First-principles data

Calculations on a (001) film of ScTiIr (about 8 Å thick (on the ordered crystal's own axes), with Y for the outermost Sc) with HSEsol yield a magnetization M of 0.20 Bohr magnetons per atom.